Calculations on Mn3Co5 in Pmm2 (+1.5% biaxial strain in the (001) plane) with DFT (PBEsol) yield a volume of 10.2 Å³ per atom.
With HSE06 hybrid DFT, we obtain for CuZnHgBSe4 in I-4 a lattice constant a of 5.654 Å, a lattice constant c of 10.55 Å, a density of 6.458 g/cm³, a mean distance to the nearest neighbour of 2.243 Å, a shortest distance from Se to its first shell of neighbours of 2.073 Å and a longest distance from Se to its first shell of neighbours of 2.073 Å.
Calculations on C<sub>2</sub>H<sub>10</sub>N<sub>2</sub>OS<sub>3</sub>W in P2<sub>1</sub>/c with OFR2 yield a mean electron mass of 2.84 electron masses.
With HSE06 hybrid DFT, we obtain for SnCdCs<sub>2</sub>TeSe<sub>3</sub> in Cm a mean distance from the Cd site to its 4 nearest neighbours of 2.767 Å.
Calculations on ReLi<sub>2</sub>Cl<sub>6</sub> in P-31m (on the lattice of Li2ReBr6) with r²SCAN+rVV10 yield an elastic constant C44 of 1.57 GPa, a largest spin moment on one atom of 2.100 μB and a Poisson's ratio (Hill average) of 0.091.
With DFT (PBEsol), we obtain for Pb5Hf3Ti2O15 in R3m (at 15 GPa) a calculated band gap of 2.54 eV.
Calculations on Cu<sub>2</sub>CaO<sub>3</sub> in Pmmn (-3% uniaxial strain along [100]) with DFT-LDA yield a density of states within about 0.4 eV of the Fermi level of 0.293 states/eV per atom.
With r2SCAN meta-GGA, we obtain for Zr<sub>5</sub>N<sub>4</sub> in R-3m a density of states within about 0.2 eV of the Fermi level of 0.475 states/eV per atom.